| crystal | symmetry | case | functional | remark | γ_surf [J/m2] |
|---|---|---|---|---|---|
| Ru2SiS4 | Fd-3m | (100) surface | DFT (r2SCAN) | - | 0.86 |
| Al4Os8Ge3Si6 (001) | No. 15 | - | DFT (r2SCAN) | may be polar | 1.90 |
| MoCsOBr2F3 (10-1) | No. 12 | - | r2SCAN+rVV10 | perhaps lowered by a distortion | 0.15 |
| SrTiPd2Bi2 | I-42d | (001) surface | DFT (r2SCAN) | - | 0.59 |